First-principles data

Crystal, Symmetry, Case, Theory, Remark, Workfunction [eV]
Cr2PdTe6, -, "neutral Te vacancy in a sheet, 36-atom cell", optPBE-vdW, -, 5.17
Nb4WGe3, I4/mcm, "(100) surface, 10.0 Å film", DFT-HSE06, -, 4.24
orthorhombic PtPd5GeSi2, Amm2, "(010) face, 11.2 Å thick film", HSE12s, -, 4.58
alpha-ZrSi, Pnma, "(110) surface, 8.3 Å film", HSE03, -, 3.92
In8Se, -, "(100) film, about 11 Å thick", DFT-HSE06, -, 3.89
Sr2PdGa10, I4/mmm, "(101) surface, 4.3 Å film", DFT-PBEsol, -, 3.91
LaNiCuSi2, -, "(100) film, about 8 Å thick (on the ordered crystal's own axes), with Ag for the outermost Cu", SOGGA, -, 4.01
monoclinic Hf2Mo3Si4, P21/c, "(100) face, 12.5 Å thick film", DFT-HSE06, -, 4.58
orthorhombic K2PdS2, Immm, "(100) face, 9.0 Å thick film", r2SCAN+D3(BJ), -, 2.69
PdIn2, Fddd, "(010) surface, 4.9 Å film", WC, -, 4.04
L12 Pt3Sn, Pm-3m, "(111) surface, 11.6 Å film", r2SCAN+SOC, -, 5.15
cubic Sr2MgSn, Fm-3m, "(110) face, 8.5 Å thick film", r2SCAN+D3(BJ)-ATM, doubtful, 3.17